When the reaction [C6H6N]* + Ru(cymene)(chd) → [C6H6N]Ru(cymene)* + chd (Ru(cymene)(chd) = (1,3-cyclohexadiene)(p-cymene)ruthenium) at a full inhibitor layer of aniline (bound by aniline → C6H6N* + ½ H2; 1.9 per nm²), less one molecule per cell, on bare Ru(0001) (1.57 nm² cell) is calculated with r2SCAN+rVV10 (remark: not checked against measurements; the separated products may be too high), the E(separated products) − E(separated reactants) is -1.00 eV.

We ran RPBE//rev-vdW-DF2 on the reaction Al(N(CH3)2)2(Cp)* → Al(N(CH3)2)2* + (Cp)* on Al-terminated Al3Ti(110) (remark: the barrier may be too low, as DFT didn't follow the whole path) and found that its energy barrier for the surface reaction from the adsorbed initial state is 0.39 eV and its apparent activation barrier, referenced to the gas-phase reactant is -0.35 eV.

When the decomposition of adsorbed Al(N(CH3)2)Cl2 to surface-bound Al(N(CH3)2)Cl and one Cl adatom on the Al-terminated (100) surface of RuAl is calculated with harmonic transition-state theory on r2SCAN+rVV10//rev-vdW-DF2 (remark: the same calculation in rev-vdW-DF2 missed its lab check on barriers), the log10 of the forward rate constant in s⁻¹ at 200 °C is 6.0, the log10 of the forward rate constant in s⁻¹ at 300 °C is 7.3, the log10 of the forward rate constant in s⁻¹ at 400 °C is 8.2, the log10 k_b (s⁻¹ per site, unit coverages) at 300 °C is 12.0 and the log10 of the reactive sticking coefficient at 300 °C is 0.0.

We ran DFT-PBEsol on the band of the symmetric Ge-H stretch of GeH3 bonded to Ge (one mode per cell) at the reacting site after the step GeH4(g) → GeH3* + H* (at the two atoms of one dimer (bare Ge and bare Ge)) on otherwise H-terminated Si(001)-2×1 (cell area 2.4 nm²) (remark: not checked against measurements; the product may have lower forms; rough, from few k-points) and found that its sum of the two in-plane components of the infrared intensity per cell is 70 km/mol.

When Pt on Zn's site in ZnInGaO4 (space group R3m) (ordered model, charge +2, 2 unpaired electrons) is calculated with HSE06 (partly with r2SCAN force constants) + T-matrix (remark: not checked against measurements; the defect's scattering is probably a little low; a weak resonance can come from the cell's size; leaves out scattering by the defect's spin or reorientation; the real, disordered material conducts heat much less well), the resonant frequency of phonon–defect scattering is 1.4 THz.

We ran r2SCAN+rVV10 on the TiCl4/NiO(100) adsorption system with a bare substrate (adsorbed without dissociation, 0.73/nm²) (remark: no Hubbard U) and found that its substrate deformation energy E_def,sub is 0.82 eV, its deformation energy of the adsorbate is 2.78 eV, its interaction energy of the deformed adsorbate and surface is -6.43 eV, its nonlocal vdW term of the adsorption energy is -0.65 eV, its ΔZPE of adsorption is 0.04 eV and its maximum adsorbate vibrational wavenumber (harmonic approximation) is 693 cm^-1.

When a Pca2_1 HfO2 (001) slab in vacuum (6 cation layers) (polar axis [001], 1×2 slab with 2 OH⁻ added to the positively poled face and 2 H⁺ to the negatively poled face, 2 Hf replaced by Sm and 1 O removed per 52 Å² cell, Sm in the outermost cation layer of the negatively poled face) is calculated with PBEsol on r2SCAN+rVV10 geometries (remark: not checked against measurements; sensitive to the arrangement of H), the dopant-induced shift in the vacuum-level step ΔE_vac (P+ surface minus P− surface) is 0.27 eV.

We ran r2SCAN ΔSCF on r2SCAN+rVV10 geometries on a B atom (bonded to 3 Cl, and to 3 W of the surface) of intact adsorbed BCl3 on pristine tungsten (110) substrate (surface concentration Γ = 0.88 nm⁻²) (remark: its lab check passed, but had no case like this; at best metastable, as a reacted form is lower) and found that its B 1s core-electron binding energy (CEBE) from E_F on a scale anchored to one measured line is 191.78 eV.

We ran hybrid DFT (HSE06) on interstitial H near the interface of amorphous HfO2 on amorphous InGa3Zn2O8 (3.4 Å into the amorphous HfO2 from interface 2, bonded to 1 O at charge +1, bonded to 2 Hf at charge -1) (remark: one site in one model; shallow levels aren't counted) and found that its Fermi-level-independent charge state in the band gap of amorphous InGa3Zn2O8 is 1 e.

When an In atom (bonded to 5 O; to 6 O without the defect; 2.65 Å from the defect) at an O vacancy (charge +2; the missing O was bonded to 3 In and 1 Zn; nearest metals In at 2.4 Å, In at 2.6 Å, Zn at 2.6 Å, In at 2.7 Å and In at 3.3 Å) in amorphous In-Ga-Zn-O (In:Ga:Zn = 4:1:1) is calculated with DFT (r2SCAN) (remark: such values missed their lab check, which had only other elements; a learned potential made the glass), the ¹¹⁵In NQCC (C_Q) is 226 MHz and the η (EFG) is 0.88.

We ran PBE0-D3(BJ)//ωB97X-D3(BJ) on the gas-phase electron-impact dissociative ionization Li(O2CH) + e⁻ → Li⁺ + O2CH + 2e⁻ (remark: not checked against measurements) and found that its thermochemical threshold at 0 K is 10.62 eV.

When a C atom (in C10H9Ru; bonded to H, 2 C and Ru; one of 9 alike) of reacted RuCp2 (split into C10H9Ru (on Co) and H (on Co)) on pristine cobalt (0001) substrate (surface concentration Γ = 1.19 nm⁻²) is calculated with r2SCAN ΔSCF on r2SCAN+rVV10 geometries (remark: not checked against measurements; other products may be lower; the hole is probably overscreened in this small cell; a charge-transfer final state, so the main line may lie higher), the chemical shift of the carbon 1s binding energy relative to C with one H, 2 C and one Ru as neighbours in ruthenocene vapour, with the surface's pre-adsorption work function added is 0.00 eV and the final-state (screening) part of the C 1s shift (relative to C bonded to H, 2 C and Ru in gaseous RuCp2, after adding the adsorbate-free surface's work function) is -1.65 eV.

When the Ge_Zr–V_Zr complex in monoclinic ZrO2 (most stable configuration on the diffusion path) is calculated with hybrid DFT (HSE06) (remark: a rival form or path lies close; not checked against measurements), the lowest diagonal component of the elastic dipole tensor in its principal axes, for charge state -4 and a Fermi level at the valence band edge (positive if it swells the crystal) is 1.2 eV, the intermediate principal component of the defect elastic dipole in charge state -4, Fermi energy at the valence-band maximum, positive for a defect that expands the host is 12.4 eV and the P_1 in the -4 charge state for E_F = E_v (elastic dipole principal values ordered P_1 ≥ P_2 ≥ P_3, positive for dilatation of the crystal) is 22.6 eV.

We ran DFT (r2SCAN) on an O atom (bonded to 4 In; to 3 In without the defect; 3.71 Å from the defect) at interstitial H (charge -1; as a hydroxyl; nearest metals In at 2.6 Å, In at 2.7 Å, In at 3.0 Å, In at 3.2 Å and In at 3.2 Å) in In2O3 with an amorphous structure (remark: not checked against measurements; a learned potential made the glass; it may ionize in a larger cell; metals trap two of the electrons, and in HSE06 such forms are almost never as stable as charge +1; includes a lasting rearrangement of the glass; without the cell's charged background, about 0.2 eV higher per unit of positive charge; with the core hole its sign may differ) and found that its initial-state ΔBE(O 1s) vs. the O mean in the defect-free film is -0.05 eV and its initial-state ΔBE(O 1s) vs. the same atom without the defect is 0.06 eV.

When V_O + 2 H near the a-HfO2/a-In3GaZn2O8 interface (a-In3GaZn2O8 side of interface 2, d = 0.5 Å) is calculated with TASK (remark: one site in one model; the glass itself may hold the carrier; the passivant doesn't stay bonded at the defect; the defect moves or rebonds away from this site; its depth differs with its charge; the same calculation in HSE06 missed its lab check), the (+4/+2) charge transition level above the a-In3GaZn2O8 VBM is 1.52 eV.

We ran r2SCAN+rVV10 on Mo(CO)6 adsorbed on a full inhibitor layer of hexanethiol (bound by HexSH + OH* → C6H13S* + H2O; 4.5 per nm²), less one molecule per cell, on amorphous Al2O3 with 7.2 OH per nm² (1.11 nm² cell) (remark: one patch of a glass that a learned potential made; the slab has a lower form) and found that its shortest O–H distance between the molecule and an inhibitor (O in the molecule, H in the inhibitor) is 2.53 Å, its h(Mo) of the precursor above the uppermost heavy atom of the unperturbed layer is 0.4 Å and its net Bader charge of the adsorbed molecule is -0.03 e.